{"compound": "Fe_i close to the Si(001)–Si4O5N2 boundary", "system": "0.2 Å into the Si from interface 2, bonded to 1 N + 4 Si at charge +2, bonded to 1 N + 5 Si at charge -1", "method": "TASK", "remark": "one site in one model", "ε(+1/0) − E_VBM, Si [eV]": 0.70}
{"compound": "interstitial H near the interface of HfO2/SiO2 on Si(001)", "system": "1.3 Å into the amorphous SiO2 from interface 1, the upper (001) face of Si against SiO2, bonded to 1 Si at charge +1, bonded to 1 Si at charge -1", "method": "TASK", "remark": "one site in one model; its rebonding leaves an atom further out short of a bond; not converged with the cell's size; the same calculation in HSE06 missed its lab check", "ε(+1/-1) − E_VBM, Si [eV]": 0.11}
{"compound": "S substituting for Si near the interface between SiO2 and Si(001)", "system": "4.0 Å into the Si from interface 1", "method": "TASK", "remark": "one site in one model; the same calculation in HSE06 missed its lab check", "ε(+1/0) − E_VBM, Si [eV]": 0.78}